First-principles data

Task: estimate the r²SCAN result for the zirconium digermanide/cadmium sulfide (0001) metal-semiconductor junction.
Answer: interface energy -1.03 J/m²

Q: What does r²SCAN give for the scandium arsenide/AlGaSb₂ (001) metal-semiconductor junction?
A: The interface energy is 0.932 J/m².

Task: estimate the r²SCAN result for the nickel disilicide/aluminum arsenide (001) metal-semiconductor junction.
Answer: interface energy 0.901 J/m²

Q: What does r²SCAN give for the cadmium/InGaAs₂ (110) metal-semiconductor junction?
A: The interface energy is 0.466 J/m².

Q: What does r²SCAN give for the cadmium/AlGaAs₂ (110) metal-semiconductor junction?
A: The interface energy is 0.642 J/m².

Q: What does r²SCAN give for Pd on GaP(001)?
A: The interface energy is -1.49 J/m².

Task: estimate the r²SCAN result for the tantalum/germanium (111) metal-semiconductor junction.
Answer: interface energy 0.344 J/m²

Task: estimate the r²SCAN result for the diplatinum silicide/InGaP₂ (110) metal-semiconductor junction.
Answer: interface energy 0.688 J/m²

Task: estimate the r²SCAN result for the scandium/AlGaAs₂ (001) metal-semiconductor junction.
Answer: interface energy -2.66 J/m²

Task: estimate the r²SCAN result for the holmium/cadmium sulfide (101̄0) metal-semiconductor junction.
Answer: interface energy -4.30 J/m²

Q: What does r²SCAN give for the lanthanum disilicide/indium phosphide (110) metal-semiconductor junction?
A: The interface energy is -0.517 J/m².

Q: What does r²SCAN give for the niobium/germanium (111) metal-semiconductor junction?
A: The interface energy is 0.0646 J/m².